Calculated properties

Within RPBE, As diffusion along the Σ5 (210)[001] symmetric tilt grain boundary in fcc Rh (remark: the same calculation in r2SCAN missed its lab check) is found to have a segregation energy from its most stable site in bulk Rh (negative if bound) of -1.17 eV. Within RPBE, Sc diffusion along the coincidence interface of Rh(111) with Al-terminated α-Al2O3(0001) (matched at 3:1 surface cells, rotated by 30°, Al2O3 strained by -2.2% and -2.2%) (remark: the same calculation in r2SCAN missed its lab check; an idealized interface; the cell's two interfaces act on each other across the thin layer) is found to have a segregation energy from its most stable site in bulk Rh (negative if bound) of -1.36 eV. fluorine interfacial diffusion at the coincidence-lattice interface of Rh(111) against Si₃N₄(0001) in its β phase (matched at 25:3 surface cells, rotated by 30°, Si3N4 strained by 2% and 2%) was studied in r²SCAN (remark: this method missed its lab check; an idealized interface; metastable, as the host can rebuild around the defect), where its segregation energy from its most stable site in bulk Rh (negative if bound) equals -3.27 eV. H diffusion along the coincidence interface of Rh(111) with two sheets of graphene (matched at 13:16 surface cells, rotated by 13.9°, graphene strained by -1.6% and -1.6%) was studied in r2SCAN+rVV10 (remark: the same calculation in r2SCAN missed its lab check; an idealized interface), where its segregation energy from its most stable site in bulk Rh (negative if bound) equals -0.78 eV. Within r²SCAN, S diffusion along the coincidence interface of Rh(111) with Ta-terminated WC-type TaN(0001) (matched at 16:13 surface cells, rotated by 13.9°, TaN strained by 1.5% and 1.5%) (remark: this method missed its lab check; an idealized interface; may depend on the cell's width) is found to have a segregation energy from its most stable site in bulk Rh (negative if bound) of -0.69 eV.